| Compound | Symmetry | Case | Theory | Remark | Result |
|---|---|---|---|---|---|
| ordered AlP0.2As0.8 | Cm, no. 8 | - | r²SCAN+D4 | - | hole conductivity effective mass (directional harmonic mean) 0.290 m_0 |
| InBN2 | Pmma, no. 51 | - | HSE06@PBE | - | computed direct gap Eg,dir 1.292 eV |
| Co3NiSi8 | R-3m, no. 166 | uniaxial strain ∥ [11-20]: +1%, transverse dimensions constant | PBE | - | computed bandgap 0.00 eV |
| HfSnO4 | Cmmm, no. 65 | -0.5% [001] uniaxial strain | PBE | - | a-axis length 6.860 Å; lattice parameter b 6.907 Å; unit-cell edge length c 3.206 Å; density ρ 7.896 g cm⁻³; average nearest-neighbor distance 2.089 Å; shortest bond length from Hf to its first coordination sphere 2.083 Å |
| ScMn6Sn3Si3 | P-6m2, no. 187 | - | PBEsol | - | enthalpy of formation -0.25 eV atom⁻¹ |
| ScZnGaO4 | R3m | on the lattice of ScZnInO4 | LDA | - | hole conductivity effective mass (directional harmonic mean) 0.627 m_0 |
| WCr2B3 | Amm2, no. 38 | - | PBEsol | - | a-axis length 8.876 Å; lattice parameter b 3.010 Å; unit-cell edge length c 8.030 Å; density ρ 9.915 g cm⁻³; average nearest-neighbor distance 1.988 Å |
| ordered LaCl1.5Br1.5 | P-6, no. 174 | - | HSE06 | - | computed direct gap Eg,dir 5.044 eV |
| SnPtS4 | - | ultrathin sheet, in the unit cell of SnPtSe4 | PBEsol | - | average nearest-neighbor distance 2.443 Å; distance between the outermost atomic planes 2.648 Å; mean bond length between the S site and its 3 nearest neighbours 2.515 Å |
| Fe6PtNi | P4/mmm | - | SevenNet-0 (machine-learned potential) | doubtful: it relaxed to a cell whose proportions differ from the given one's by over 8% | lowest ω_opt(Γ) (< 0 if imaginary) -53.43 1/cm |
| Co3IrSi4 | R3, no. 146 | - | PBEsol | - | lowest ω_opt(Γ) (< 0 if imaginary) 146.2 1/cm |
| CdTe5 | Pmna, no. 53 | - | r2SCAN | - | DOS within ~0.4 eV of EF 0.481 states/eV per atom |